Computed values

When Cr on Ag's site at the intrinsic stacking fault on (111) in Ag (Fm-3m) is calculated with PBEsol on r2SCAN geometries (remark: not checked against measurements), the E_seg at the site nearest the fault plane, negative for binding is 0.012 eV and the ΔE_seg (most favorable site near the fault, negative = segregation favored) is 0.001 eV. We ran DFT (r2SCAN) on Pt on Mo's site at the coherent twin boundary on (112) in Mo (Im3̄m) (remark: not checked against measurements) and found that its E_seg at the site nearest the fault plane, negative for binding is -0.598 eV and its ΔE_seg (most favorable site near the fault, negative = segregation favored) is -0.630 eV.